Fe3Y2Si5 (#128)
functional: DFT (r2SCAN)
theoretical density: 5.52 g/cm^3
formation energy ΔE_cp relative to the most competing phases: 6 meV atom⁻¹
energy of cohesion: 5.11 eV/atom
total DOS at the Fermi energy: 0.26 per eV per atom

TaSe3 (#11)
functional: optB86b-vdW
theoretical density: 7.96 g/cm^3
formation energy ΔE_cp relative to the most competing phases: -47 meV atom⁻¹
total DOS at the Fermi energy: 0.17 per eV per atom

Fe3WB4 (#6), copper dissolved at low concentration
functional: DFT (r2SCAN)
solution energy of Cu: 0.90 eV
enthalpy of dissolution per Cu atom at saturation: 0.90 eV
change in crystal volume on incorporating a single copper impurity: 0.8 Å³
solution enthalpy difference (at saturation minus from the element): 0.00 eV

Bi2MoO5Cl2 (P2/c), (100) surface
functional: r2SCAN+rVV10
VBM depth below vacuum (semi-local functional): 8.36 eV
semilocal electron affinity χ = E_vac − E_C: 5.92 eV